interstitial H atom in the vicinity of the a-Y2O3/a-SiO2 interface, d = 3.9 Å from interface 1 into a-SiO2, bonding: 1 O (q = +1), 1 Si (q = -1), EF = VBM of a-Y2O3, reference: molecular H2 by HISS (remark: one site in one model; its depth differs with its charge; not checked against measurements) => formation energy (charge -1) 5.05 eV
interstitial H near the orthorhombic Hf0.5Zr0.5O2(100)/amorphous SiO2 interface, 1.8 Å into the amorphous SiO2 from interface 1, bonded to 1 O at charge +1, bonded to 1 Si at charge -1, Fermi level at the VBM of orthorhombic Hf0.5Zr0.5O2, against H2 molecules by HSE (remark: one site in one model; its depth differs with its charge; not checked against measurements) => formation energy (charge +1) -3.84 eV, formation energy (charge -1) 4.34 eV
Al vacancy near the heterointerface of Al0.25Ga0.75N grown pseudomorphically on GaN(0001), 6.1 Å into the Al0.25Ga0.75N from interface 2, the N face, (000-1), of GaN against Al0.25Ga0.75N, at a site bonded to 4 N, Fermi level at the VBM of GaN, against fcc Al by HSE (remark: one site in one model; not converged with the cell's size; a hybrid's energy for a metal is a doubtful reference; not checked against measurements) => formation energy (charge -3) 14.87 eV
SiH3/CO-covered δ-Ni2Si(100) (b < a < c, Ni-terminated, 5.7 CO/nm²), in-plane cell area 1.05 nm² by r²SCAN+rVV10//rev-vdW-DF2 (remark: the same calculation in rev-vdW-DF2 missed its lab check on clean surfaces; the layer rearranges into a higher form than its reference, and a lower one may exist) => formation energy (against SiH4(g) and H2(g)) -1.32 eV, change in adsorption energy from the clean surface (positive if weaker) 0.88 eV
CH2CCH* on Rh(100) by rev-vdW-DF2 (remark: this method missed its lab check) => formation energy (against CH4(g) and H2(g)) 2.08 eV
interstitial O near the orthorhombic Hf0.5Zr0.5O2(100)/amorphous Al2O3 interface, 2.4 Å into the amorphous Al2O3 from interface 1, bonded to 4 Al at charge 0, bonded to 3 Al at charge -2, Fermi level at the VBM of orthorhombic Hf0.5Zr0.5O2, against O2 molecules by r²SCAN (remark: one site in one model; not checked against measurements) => formation energy (charge 0) 0.84 eV
CHCHCCH(O)CH2CH2CC* on Ir(100) by RPBE//rev-vdW-DF2 (remark: the same calculation in rev-vdW-DF2 missed its lab check) => formation energy (against CH4(g), H2O(g) and H2(g)) 9.45 eV
interstitial H near the interface of pseudomorphic In0.5Ga0.5P on GaAs(001), 7.1 Å into the GaAs from interface 1, bonded to 1 As + 1 Ga at charge +1, bonded to 1 Ga at charge -1, Fermi level at the VBM of GaAs, against H2 molecules by r²SCAN (remark: one site in one model; not checked against measurements) => formation energy (charge +1) 0.99 eV, formation energy (charge 0) 1.94 eV, formation energy (charge -1) 2.18 eV
interstitial C atom in the vicinity of the a-HfO2/a-InGaZn4O7 interface, 4.5 Å into the amorphous InGaZn4O7 from interface 2, bonded to 3 O at charge +4, bonded to 1 Ga + 2 O at charge +2, Fermi level at the VBM of amorphous InGaZn4O7, against graphite by HISS (remark: one site in one model; includes a wider rearrangement of the stack; the defect moves or rebonds away from this site; not converged with the cell's size; not checked against measurements) => formation energy (charge +3) -7.17 eV
an O vacancy near the interface of amorphous SiO2 on amorphous InGaZnO4 (model 2), 5.7 Å into the amorphous SiO2 from interface 2, at a site bonded to 2 Si, Fermi level at the VBM of amorphous InGaZnO4, against O2 molecules by HISS (remark: one site in one model; a lower state of another sort isn't counted; not checked against measurements) => formation energy (charge +2) 0.00 eV
interstitial H near the interface of Hf0.5Zr0.5O2/SiO2 on Si(001), 0.7 Å into the amorphous SiO2 from interface 2, the first interface of SiO2 with Hf0.5Zr0.5O2, bonded to 1 O at charge +1, bonded to 1 Hf at charge -1, Fermi level at the VBM of Si, against H2 molecules by HSE (remark: one site in one model; not checked against measurements) => formation energy (charge +1) -0.45 eV
H interstitial close to the Ge(001)/SiO2 interface, 1.0 Å into the amorphous SiO2 from interface 2, bonded to 1 O at charge +1, bonded to 1 O at charge -1, Fermi level at the VBM of Ge, against H2 molecules by r²SCAN (remark: one site in one model; not checked against measurements) => formation energy (charge +1) 0.46 eV
CH3N(CH3)CH2CH2N adspecies on the Al termination of Ni2Al3(10-11) by r²SCAN+rVV10//rev-vdW-DF2 (remark: the same calculation in rev-vdW-DF2 missed its lab check) => formation energy (against CH4(g), NH3(g) and H2(g)) 2.16 eV
N-for-O substitution in amorphous Ga-Zn oxide with 2 Ga to every 1 Zn, in place of an O atom that was bonded to Ga at 1.80 and 1.84 Å and Zn at 2.13 Å, Fermi level at the bottom of the conduction band, with 1/2 N2 and 1/2 O2 as references by HSE06 (relaxed in HSE06) (remark: a learned potential made the glass; not checked against measurements, and a related check on crystals missed; one site in one model) => formation energy (charge +1) 5.75 eV, formation energy (charge -1) 3.00 eV
oxygen interstitial (O_i) in amorphous In-Ga oxide with In:Ga = 1:2, site hosting a peroxide anion at net defect charge 0, cation–O distances 1.95 Å (Ga) and 2.25 Å (In) for one atom, 1.97 Å (Ga) and 2.30 Å (In) for the other, electron chemical potential at the CBM, ½O2 reference state by r²SCAN (remark: a learned potential made the glass; not checked against measurements, and a related check on crystals missed; one site in one model) => formation energy (charge 0) 0.71 eV
nitrogen substituting for oxygen near the interface of amorphous HfO2 on amorphous InGa3Zn2O8, 2.3 Å into the amorphous InGa3Zn2O8 from interface 1, at a site bonded to 2 Ga + 1 In, Fermi level at the VBM of amorphous InGa3Zn2O8, against N2 molecules and O2 molecules by HSE (remark: one site in one model; includes a wider rearrangement of the stack; not converged with the cell's size; not checked against measurements) => formation energy (charge +3) -2.57 eV, formation energy (charge +2) -0.09 eV, formation energy (charge +1) 1.97 eV, formation energy (charge -1) 6.81 eV
interstitial H near the interface of orthorhombic HfO2(100) on amorphous Al2O3, 1.5 Å into the orthorhombic HfO2 from interface 1, bonded to 1 Hf + 1 O at charge +1, bonded to 2 Hf at charge -1, Fermi level at the VBM of orthorhombic HfO2, against H2 molecules by HSE (remark: one site in one model; not checked against measurements) => formation energy (charge +1) -2.95 eV, formation energy (charge -1) 5.11 eV
oxygen vacancy close to the interface between amorphous SiO2 and (-201) β-Ga2O3, 2.9 Å into the β-Ga2O3 from interface 1, at a site bonded to 4 Ga, Fermi level at the VBM of β-Ga2O3, against O2 molecules by HISS (remark: one site in one model; not checked against measurements) => formation energy (charge +1) 1.79 eV, formation energy (charge 0) 4.96 eV, formation energy (charge -1) 10.02 eV
SiH3_ad on the Si termination of tetragonal MoSi2(112) already bearing F adatoms at an areal density of 9.7 nm⁻², in-plane cell area 1.24 nm² by optB88-vdW//rev-vdW-DF2 (remark: the same calculation in rev-vdW-DF2 missed its lab check on clean surfaces; the surface itself rearranges; may include a further rebuilding of the surface) => formation energy (against SiH4(g) and H2(g)) -0.06 eV, change in adsorption energy from the clean surface (positive if weaker) 0.74 eV
a C vacancy near the interface of nitrided SiO2 on the polar faces of 4H-SiC, 1.3 Å into the 4H-SiC from interface 1, the Si face, (0001), of 4H-SiC against nitrided SiO2, at a site bonded to 4 Si, Fermi level at the VBM of 4H-SiC, against graphite by HISS (remark: one site in one model; the defect moves or rebonds away from this site; not checked against measurements) => formation energy (charge +2) 0.18 eV, formation energy (charge +1) 2.14 eV
titanium disilicide in Cmcm, neutral Vac_{Ti}, rich limits from the elemental reference phases or the onset of spontaneous vacancy formation, neglecting secondary compound phases by RPBE on r²SCAN geometries (remark: not checked against measurements) => formation energy (Ti-rich) 2.40 eV, formation energy (Si-rich) 1.03 eV
platinum dialuminide in Fm-3m, neutral Vac_{Al}, rich limits from the elemental reference phases or the onset of spontaneous vacancy formation, neglecting secondary compound phases by r²SCAN (remark: not checked against measurements) => formation energy (Pt-rich) 1.02 eV, formation energy (Al-rich) 2.47 eV
F-for-O substitution in amorphous In-Ga oxide with 1 In to every 5 Ga, on a threefold O site with Ga neighbors at 1.85, 1.85 and 1.89 Å in the pristine host, Fermi energy at the conduction band edge, with respect to ½F2 and ½O2 by HISS (remark: a learned potential made the glass; not checked against measurements; one site in one model; includes a lasting rearrangement of the glass) => formation energy (charge +1) 0.39 eV
interstitial F in amorphous In-Ga-Zn-O with an In:Ga:Zn atomic ratio of 3:1:1, site where it relaxes to a fluoride ion in the -1 charge state, d(F–In) = 2.24, 2.35, 2.47 Å, EF = EC, μ_F = ½E(F2) by DD-PBE0 (remark: a learned potential made the glass; not checked against measurements; one site in one model) => formation energy (charge -1) -3.39 eV
atomic H on Co–Si-terminated CoSi(100) in the presence of 15.4 preadsorbed H per nm², in-plane cell area 1.17 nm² by rev-vdW-DF2 (remark: this method missed its lab check on clean surfaces) => formation energy (against H2(g)) 0.03 eV, change in adsorption energy from the clean surface (positive if weaker) 0.25 eV
interstitial O atom in the vicinity of the a-Al2O3/a-In3GaZn2O8 interface, 5.0 Å inward from interface 2 in amorphous Al2O3, bonded to 2 Al + 1 O at q = 0 and to 3 Al at q = -2, Fermi level at a-In3GaZn2O8 VBM, chemical potentials from O2 molecules by HSE (remark: one site in one model; its depth differs with its charge; not checked against measurements) => formation energy (charge -1) 3.23 eV, formation energy (charge -2) 4.16 eV
adsorbed CH3C(CH)CH3 on the Al-terminated ZrAl3(110) slab in the D0₂₃ structure by RPBE//rev-vdW-DF2 (remark: the same calculation in rev-vdW-DF2 missed its lab check) => formation energy (against CH4(g) and H2(g)) 3.79 eV
CH3CHCH2N(CH3)CH3 on Al/Cu-terminated θ-CuAl2(101) by rev-vdW-DF2 (remark: this method missed its lab check) => formation energy (against CH4(g), NH3(g) and H2(g)) 3.35 eV
near-interfacial O_i defect in the a-HfO2/single-layer WS2 heterostructure, 0.1 Å into the monolayer WS2 from interface 1, bonded to 1 S at charge 0, bonded to 1 H + 1 Hf at charge -2, Fermi level at the VBM of monolayer WS2, against O2 molecules by HSE06+D3(BJ) (remark: one site in one model; the defect moves or rebonds away from this site; not checked against measurements) => formation energy (charge -2) 1.54 eV
cyclo[CCCHCHCH] adsorbed on Si-terminated PtSi(011) (axes b < a < c) precovered with 12.7 Pt per nm², in-plane cell area 1.58 nm² by rev-vdW-DF2 (remark: this method missed its lab check on clean surfaces; the surface itself rearranges; the layer rearranges into a lower form than its reference; the layer is metastable) => formation energy (against CH4(g) and H2(g)) 6.36 eV, change in adsorption energy from the clean surface (positive if weaker) 0.31 eV
CH2CHCH adspecies on the Al termination of NiAl(100) by r²SCAN+rVV10//rev-vdW-DF2 (remark: the same calculation in rev-vdW-DF2 missed its lab check) => formation energy (against CH4(g) and H2(g)) 2.21 eV
germanium vacancy (V_Ge) near the interface of SiO2 with (110)-oriented Si0.75Ge0.25 biaxially strained to match silicon, 2.8 Å into the Si0.75Ge0.25 from interface 1, at a site bonded to 4 Si, Fermi level at the VBM of Si0.75Ge0.25, against Ge by HSE (remark: one site in one model; the defect moves or rebonds away from this site; its rebonding leaves an atom further out short of a bond; not converged with the cell's size; not checked against measurements) => formation energy (charge -3) 5.95 eV